[RPBE] a single W adatom on W(110) with Zr in a quarter of its top layer (remark: not checked against measurements; the added element's arrangement is assumed): hopping barrier along the easiest diffusion direction = 2.352 eV
[transition-state theory with Eckart tunneling on r²SCAN-D4//ωB97X-D3(BJ)] vapor-phase abstraction reaction of Si(CH3)4 with oxygen atoms producing Si(CH2)(CH3)3 and OH: log10 k_HPL at 100 °C (k in cm³/molecule/s) = -9.3, log10 k_HPL at 200 °C (k in cm³/molecule/s) = -9.3, log10 k_HPL at 300 °C (k in cm³/molecule/s) = -9.4, log10 k_HPL at 400 °C (k in cm³/molecule/s) = -9.6
[harmonic transition-state theory on RPBE//rev-vdW-DF2] dissociation of adsorbed SiHCl3 into adsorbed SiHCl2 and Cl on the Si-terminated C54-TiSi2(111) surface precovered with 4.4 CH3CH(CH3)O/nm², surface cell area 1.36 nm² (remark: the surface itself rearranges; the layer rearranges into a higher form than its reference, and a lower one may exist; an adsorbed state may be short-lived; the layer has a lower arrangement that the search missed; counts from the reactant's rearranged layer; the search may have missed a lower arrangement of the layer; the barrier may be too low, as DFT didn't follow the whole path; a lower path may have been missed): log10(k_rev/s⁻¹) at 300 °C, per site at unit coverages = 10.0
[rev-vdW-DF2] the reaction NHNH* → 2 NH* on Rh(100) (remark: not checked against measurements): ΔEr (each adsorbed species calculated separately) = -1.05 eV
[hybrid DFT (HSE06)] MgO, substitutional Os on the Mg site (Os_Mg), charge -1, spin 1/2, about D4h symmetry, nucleus: Os with 6 O at 2.19 to 2.43 Å, part of the defect and with the most spin (remark: transition-metal guests' couplings missed their lab check; the orbital term is left out, and may be large; the isotropic part lacks core polarization; in a test radical the isotropic part was over 25% off the all-electron value): dipolar hyperfine coupling constant T of ¹⁸⁹Os (A∥ = A_iso + 2T) = 44.7 MHz
[DFT (r2SCAN)] ScAl7N8 (space group Cm), Er on Sc's site, an ordered alloy: nearest-neighbour Er–N distance, charge state +1 = 2.11 Å, off-centre displacement of the Er atom at charge +1 = 0.13 Å
[DFT (PBEsol)] SiO2(101) (α-cristobalite, 4.9 single silanols/nm²), band of the O-H stretch of OH bonded to Si and Sn (one mode per cell) at the reacting site before the step Sn-O-H* + HfCl4 → Sn-O-HfCl3* + HCl (earlier: SnCl4 binds at O-H and loses Cl as HCl, then H2O replaces the grafted group's Cl with OH, releasing HCl (three times)), cell area 1.6 nm²: mean bond distance of the stretching bonds = 0.981 Å
[r²SCAN+rVV10] unsupported 8-cation-layer (101) slab cleaved from ferroelectric o-HfO2 (Pca21), c as the polar axis, uptake of 1 HF per surface in a 36 Å² cell (remark: not checked against measurements; includes the effect of the field from its faces' net charge; the bare film is only metastable; it may have no barrier to the lower form; only metastable): binding energy per adsorbed HF relative to the pristine film (negative for favorable binding) = -3.100 eV
[ωB97M-V without VV10//ωB97X-D3(BJ)] gaseous MnCp(CO)2(NCMe), name: (acetonitrile)dicarbonyl(cyclopentadienyl)manganese (remark: not checked against measurements): orientationally averaged static electronic polarizability = 21.3 Å³
[harmonic transition-state theory on rev-vdW-DF2] surface reaction Al(CH3)2Cl2(ads) + RuCl(CO)3(ads) → Ru(CH3)Cl(CO)3(ads) + Al(CH3)Cl2(ads) on Al/Ru-terminated RuAl(110) (remark: this method missed its lab check on barriers; a bond is so stretched that an adsorbate may be little more than its pieces; the barrier may be far too high, as the path may not begin at the reactant's lowest pose; the path may not begin at the reactant's pose): 200 °C forward rate constant per site at unit coverages, log10(k/s⁻¹) = -11.6, 300 °C forward rate constant per site at unit coverages, log10(k/s⁻¹) = -7.1, 400 °C forward rate constant per site at unit coverages, log10(k/s⁻¹) = -4.0
[optB88-vdW//rev-vdW-DF2] reaction Si3H8* → SiH3SiH2SiH2* + H* on Si-terminated MnP-type RhSi(011) (axes b < a < c) precovered with 4.4 CH2CHCH2 per nm², surface cell area 1.58 nm² (remark: the same calculation in rev-vdW-DF2 missed its lab check on clean surfaces' barriers; a bond is so stretched that an adsorbate may be little more than its pieces; the layer rearranges into a higher form than its reference, and a lower one may exist): reverse activation energy relative to the separately adsorbed products = 2.59 eV
[ωB97M-V/SMD//B3LYP-D4 with 12 explicit outer waters] aqueous [Ru(H2PO4)3(H2O)3], octahedral, doublet, ligand bound by 3 phosphoryl O, protonated at phosphoryl O ×6; ligand, in any protonation state: phosphate: total outer-water charge (IAO) = 0.37 e
[HSE06-D3(BJ)//r²SCAN+rVV10 with a ωB97M-V cluster correction] Si(110), with one H on each top Si atom, etch step (*Si)(*SiH)Si(OH)2 + H2O(g) + NH3(g) → (*Si)Si(OH)3 + *SiH2 + NH3(g) (H2O breaking the Si-Si chain bond, with NH3 as the proton's relay; once the site has reacted with 1 H2O), 1.25 nm² cell (remark: not checked against measurements): co-adsorption energy of the two reactant molecules (negative if bound) = -0.89 eV
[DFT (PBEsol)] bare molybdenum (110) substrate, band of the symmetric Mo-C stretch of CH2 bonded to C and three Mo (mixed with the skeletal bend at CH2 bonded to C and three Mo; skeletal bend at Mo bonded to C and 10 Mo; one mode per cell) at the reacting site before the step Et* + H* → C2H6 (earlier: C2H6 dissociates at a bond to H), cell area 1.1 nm²: mean bond distance of the stretching bonds = 2.256 Å
[DD-PBE0 on HSE06 geometries] monoclinic ZnGaInO4 (space group P2/m, no. 10), substitutional W on the Ga site (W_Ga), Ga and Zn ordered in rows, charge +1, spin 1, about Cs symmetry, nucleus: Ga with 5 O at 1.86 to 2.17 Å, 3.36 Å from the atom with the most spin, mean of 2 alike (remark: the isotropic part lacks core polarization): ⁶⁹Ga isotropic hyperfine coupling = 13.7 MHz, ⁶⁹Ga anisotropic hyperfine parameter b (A∥ = a + 2b) = 0.59 MHz
[RPBE ΔSCF on r²SCAN+rVV10 geometries] bare Co(0001), surface Co atom (bonded to 9 Co, and to C of the adsorbate; level with the adsorbate-free surface's top heavy atom) beside intact adsorbed benzotriazole, coverage 1.19 per nm² (remark: its lab check passed, but had no case like this; its calibration, in a metal, may not carry over; about the mean of a spin-split line): Co 2p3/2 BE (vs. EF, one-point calibration to experiment) = 778.11 eV
[RPBE on r²SCAN geometries] cubic AlIr (space group Pm-3m, no. 221), substitutional Hf on the Al site (Hf_Al) (remark: not checked against measurements): heat of solution of hafnium (references: bulk Hf and bulk Al) = 0.59 eV
[r²SCAN+rVV10] bare InAs(110), surface In atom (bonded to 3 As, and to N of the adsorbate; 0.2 Å below the adsorbate-free surface's top heavy atom) beside the adsorbed product of the step SiMe3(NMe2) → SiMe3* + NMe2*, coverage 0.64 per nm² (remark: the product may have lower forms): smallest bonded In–As distance = 2.62 Å, largest bond length d(In–As) = 2.72 Å, r(In_surf–N_ads) = 2.08 Å
[hybrid DFT (HSE06)] isolated manganese adatom on an unsupported 2H-WS2 monolayer (remark: a hybrid suits the metal reservoir poorly; not checked against measurements): formation energy in the 0 charge state from α-Mn = 2.16 eV
[DFT (r2SCAN)] amorphous InGaZnO_x (In/Ga/Zn molar ratio 2/1/3), O atom (bonded to 2 Ga and 1 Zn; 3.35 Å from the defect) at an O vacancy (charge 0; the missing O was bonded to 2 In, 1 Ga and 1 Zn; nearest metals In at 1.7 Å, Zn at 1.9 Å, Ga at 2.1 Å, In at 2.7 Å and Zn at 3.7 Å) (remark: not checked against measurements; a learned potential made the glass; with the core hole its sign may differ): initial-state ΔBE(O 1s) vs. the O mean in the defect-free film = 0.57 eV, initial-state chemical shift of the O 1s XPS binding energy from the same atom's defect-free value = 0.12 eV
[r²SCAN+rVV10] Ni(111)/wz-Al0.86Sc0.14N(0001)/Ni(111) heterostructure under short-circuit conditions, 8 cation layers thick, ordered alloy with zigzag minority-cation chains, fcc Ni strained to match the film, abrupt interfaces, single domain, layers numbered from the interface the polarization points away from (remark: not checked against measurements): PDOS of cation plane 7 at the Fermi level = 0.0057 per eV per cation, PDOS of cation plane 8 at the Fermi level = 0.018 per eV per cation
[r²SCAN+rVV10] ferroelectric Pca21-phase Hf0.5Zr0.5O2 with uncompensated V_O (1.56% of O sites), ε = 0% (biaxial), (001) film, Hf16Zr16O63 SQS supercell, uniform P reversal, spacer and polar layers trading places (remark: not checked against measurements): ferroelectric switching barrier = 63.4 meV per formula unit, relative energy of the reversed state (initial state = 0, dopants not redistributed) = 8.3 meV per formula unit, Psp (half the switching charge along c) = 54.3 μC/cm2
[ωB97M-V//ωB97X-D3(BJ)] reactant complex of the gas-phase oxidative addition TaHCp2 + Si2H6 → TaH(SiH3)2Cp2, triplet multiplicity (remark: not checked against measurements; strong spin-orbit coupling is left out): enthalpy at 298 K with respect to the infinitely separated reactants = -14.5 kJ/mol
[hybrid DFT (HSE06)] rutile GeO2 (space group P42/mnm), interstitial Pt (remark: a lower state may be missing; spin-orbit coupling matters here, and is left out; less sure for a partly filled d or f shell; the host's gap may be too narrow; this method missed its lab check): (2+/4+) defect level above the top of the valence band = 1.65 eV, (2+/4+) defect level below the bottom of the conduction band = 2.13 eV, (+/2+) defect level above the top of the valence band = 2.93 eV, (+/2+) defect level below the bottom of the conduction band = 0.84 eV, (0/+) defect level above the top of the valence band = 3.36 eV, (0/+) defect level below the bottom of the conduction band = 0.42 eV